DFT results

* SnS-structured monolayer GeSe, at -2% strain along the armchair axis with the other axis held, in a form with the polar displacement turned along the zigzag axis, on the polar form's lattice: r2SCAN+rVV10 (remark: not checked against measurements; the gap closes away from the polar form, so it's sensitive to the k-mesh) energy difference ΔE relative to the polar phase 438.31 meV per 4-atom cell
* SnS-structured monolayer GeS, at -4% biaxial strain, in a form with no polar shift, on the polar form's lattice: PBEsol (remark: not checked against measurements) energy difference ΔE relative to the polar phase 32.81 meV per 4-atom cell